According to r2SCAN+D3(BJ)-ATM, Rh3Cu7 (C2/m) has a N(E) within ~0.2 eV of EF of 0.873 states/eV per atom.

According to DFT (PBEsol), the (010) surface plane of Ag2FeLa5 (Pbam) (thickness t = 18.3 Å) has a N(E) within ~0.2 eV of EF of 1.108 states/eV per atom.

At the DFT (PBEsol) level, the (100) surface plane of AgAl (P4/mmm) (thickness t = 10.0 Å) (remark: doubtful) shows a N(E) within ~0.2 eV of EF of 0.369 states/eV per atom.

At the HSE06 hybrid DFT level, the (11-20) surface plane of AgIn2Sr (R-3m) (thickness t = 7.0 Å) shows a N(E) within ~0.2 eV of EF of 0.369 states/eV per atom.

According to HSE06 hybrid DFT, the (100) surface plane of CNTi2W2 (I-4m2) (thickness t = 4.2 Å) has a N(E) within ~0.2 eV of EF of 0.439 states/eV per atom.

At the DFT (PBEsol) level, the (100) surface plane of Ge3LaOs (I4mm) (thickness t = 8.8 Å) (remark: doubtful) shows a N(E) within ~0.2 eV of EF of 0.512 states/eV per atom.

According to HSE06 hybrid DFT, the (010) surface of Pd6AuSb2 (C2/m) (6.2 Å film) has a N(E) within ~0.2 eV of EF of 0.316 states/eV per atom.

According to DFT (PBEsol), Ag3Au4In2 (C2/m) has a N(E) within ~0.2 eV of EF of 0.295 states/eV per atom.